4H-SiC (P63mc), Cl on C's site next to a vacancy of Si, 4H polytype, charge +2, spin 3/2, on the hexagonal site of Si and the quasi-cubic site of C, about Cs symmetry, nucleus: Cl with 3 Si at 2.29 to 2.34 Å, part of the defect, 3.04 Å from the atom with the most spin by HSE06 (remark: a state with opposed spins is lower; the ground state is unsure) → C_Q(³⁵Cl) 12.3 MHz, asymmetry parameter η 0.12, integrated spin magnetization in the atom's Voronoi volume 0.063 electrons, atomic s spin population ρ_s (PAW sphere) 0.006 electrons, local p-channel spin population (PAW-sphere projection) 0.027 electrons, atomic d spin population ρ_d (PAW sphere) 0.005 electrons
Co (0001), bare, pentakis(dimethylamido)tantalum adsorbed, 0.84 nm² cell by r²SCAN+rVV10 (remark: crowded by its periodic images) → difference in cell dipole moment, after minus before adsorption (positive if its positive end points outward) 0.70 e Å, adsorbate-induced work function shift -1.50 eV, ZPE correction to E_ads -0.06 eV, entropy change upon adsorption within the harmonic approximation, T = 250 °C, p = 1 bar -205 J/(mol K)
CHCHCHCH(ads) → CHCHCCH(ads) + H(ads) on hexagonal MoSi₂(101̄1) (Si termination) by rev-vdW-DF2 → length of the breaking C-H bond in the transition state 1.62 angstrom, abs(ν_imag) at the TS, rigid slab 1135 cm^-1, net QTAIM charge on the adsorbate in the transition state -2.86 e, ZPE correction to E_a,fwd -0.18 eV
polar Pca2₁ phase of Hf₀.₅Zr₀.₅O₂ with 6.25 cat.% Al and compensating vacancies on 1.56% of O sites, clamped to the polar phase's (111) plane at +3% biaxial strain, in its own lowest orientation, one quasi-random Hf15Zr15Al2O63 cell by r²SCAN+rVV10 (remark: not checked against measurements; the best-oriented polar phase is strongly distorted) → E_rel (reference: monoclinic film) 33.0 meV per formula unit